DFT-PBEsol gives delafossite ScAgO2 in R-3m a calculated direct gap Eg,dir of 2.689 eV.